crystal; symmetry; system; method; result
Mg3FeB8; Cmmm; under biaxial strain of +1.5% in the (001) plane, other dimensions fixed; PBE; "mean nearest-neighbour distance 1.973 Å; shortest B–neighbor distance in the first coordination shell 1.724 Å; longest B–neighbour distance in the first coordination sphere 1.811 Å"
GeBi2Te4; -; 2D slab, both in-plane lattice constants changed by +1%; PBEsol; "mean nearest-neighbour distance 3.006 Å; thickness excluding van der Waals radii 11.01 Å; shortest Ge–neighbor distance in the first coordination shell 2.827 Å; longest Ge–neighbour distance in the first coordination sphere 2.827 Å"
CuCoAl2; P4/mmm; on the lattice of TiCoAl2; PBEsol; "mean nearest-neighbour distance 2.666 Å; average Cu-site bond length (12 nearest neighbors) 2.682 Å"
Pt2SSe3; -; 2D slab, both in-plane lattice constants changed by +2%; PBEsol; "mean nearest-neighbour distance 2.457 Å; thickness excluding van der Waals radii 2.586 Å; shortest S–neighbor distance in the first coordination shell 2.403 Å; longest S–neighbour distance in the first coordination sphere 2.421 Å"
CoNi3Si8; Pm-3m; under biaxial strain of +1.5% in the (001) plane, other dimensions fixed; PBEsol; "mean nearest-neighbour distance 2.330 Å; shortest Ni–neighbor distance in the first coordination shell 2.348 Å; longest Ni–neighbour distance in the first coordination sphere 2.350 Å"
HfTa2O6; P-3m1; using the HfZr2O6 cell parameters; PBEsol; "mean nearest-neighbour distance 2.172 Å; average Ta-site bond length (8 nearest neighbors) 2.179 Å"
W2Mo2S7Te; P3m1; under biaxial strain of +2.25% in the (0001) plane, other dimensions fixed; PBE+D3(BJ); "mean nearest-neighbour distance 2.449 Å; shortest W–neighbor distance in the first coordination shell 2.431 Å; longest W–neighbour distance in the first coordination sphere 2.433 Å"
PbGePBi; R3m; using the PbSnPBi cell parameters; PBE; "mean nearest-neighbour distance 2.762 Å; average Ge-site bond length (4 nearest neighbors) 2.834 Å"
Zr2HfSnTe8; -; 2D slab, both in-plane lattice constants changed by -0.8%; PBE; "mean nearest-neighbour distance 2.898 Å; thickness excluding van der Waals radii 3.604 Å; shortest Sn–neighbor distance in the first coordination shell 3.027 Å; longest Sn–neighbour distance in the first coordination sphere 3.047 Å"
cubic Laves phase ZrV2; -; under biaxial strain of -3.6% in the (001) plane, other dimensions fixed; r2SCAN; "mean nearest-neighbour distance 2.648 Å; shortest Zr–neighbor distance in the first coordination shell 2.942 Å; longest Zr–neighbour distance in the first coordination sphere 3.101 Å"
ScCu2; I4/mmm; +1.6% biaxial strain in the (001) plane, other dimensions held; PBE; "mean nearest-neighbour distance 2.730 Å; shortest Sc–neighbor distance in the first coordination shell 2.750 Å; longest Sc–neighbour distance in the first coordination sphere 2.780 Å"
MgBi2Se4; -; 2D slab, using the MgIn2Se4 cell parameters; PBEsol; "mean nearest-neighbour distance 2.752 Å; thickness excluding van der Waals radii 11.36 Å; average Bi-site bond length (4 nearest neighbors) 2.800 Å"
AgAl; P-6m2; under biaxial strain of +2.4% in the (0001) plane, other dimensions fixed; PBEsol; "mean nearest-neighbour distance 2.781 Å; shortest Ag–neighbor distance in the first coordination shell 2.781 Å; longest Ag–neighbour distance in the first coordination sphere 3.002 Å"
Mg3ZnO4; Pm-3m; +1% uniaxial strain along [110], other dimensions held; PBE; "mean nearest-neighbour distance 2.136 Å; shortest Zn–neighbor distance in the first coordination shell 2.136 Å; longest Zn–neighbour distance in the first coordination sphere 2.147 Å"
Y2Ni3PCl; R3m; under uniaxial strain of +2% in the [0001] direction, other dimensions fixed; PBE; "mean nearest-neighbour distance 2.400 Å; shortest Y–neighbor distance in the first coordination shell 2.728 Å; longest Y–neighbour distance in the first coordination sphere 3.204 Å"
Sc2TaNbO8; I-4; -3% biaxial strain in the (001) plane, other dimensions held; r2SCAN; "mean nearest-neighbour distance 1.911 Å; shortest Ta–neighbor distance in the first coordination shell 1.880 Å; longest Ta–neighbour distance in the first coordination sphere 1.880 Å"